DFT results

1. orthorhombic Tl2BiAsCl8 in Immm: DFT-PBEsol (remark: doubtful: the cell and its end members may not have kept one structure) energy of mixing from TlBiCl4 and TlAsCl4 in the Cmmm structure -0.249 meV/atom